Calculations on Ba replacing Hf complexed with Ta replacing Hf in baddeleyite-type HfO2 (charge 0, spin 1/2, about C1 symmetry, nucleus: O with 3 Hf at 2.05 to 2.12 Å, 2.67 Å from the atom with the most spin) with r2SCAN on HSE06 geometries (remark: this charge is never the stable one) yield a nuclear quadrupole coupling constant of ¹⁷O of -0.53 MHz and a N↑ − N↓ in the atom's Voronoi cell of 0.027 electrons.
With r2SCAN on HSE06 geometries, we obtain for La replacing Zr complexed with N replacing O in monoclinic O2Zr (P2_1/c, No. 14) (charge -1, spin 1/2, on the O site with 4 Zr at a mean 2.21 Å, about C1 symmetry, nucleus: O with 4 Zr at 2.12 to 2.36 Å, 2.6 Å from the atom with the most spin) (remark: this charge is never the stable one) a nuclear quadrupole coupling constant of ¹⁷O of -0.90 MHz and a N↑ − N↓ in the atom's Voronoi cell of 0.036 electrons.